DFT results

crystal & symmetry & system & method & remark & ionization energy [eV] \\
\hline
InGaSSe & R3m, no. 160 & sheet, 1 monolayer & PBE+D3(BJ) & doubtful & 6.38 \\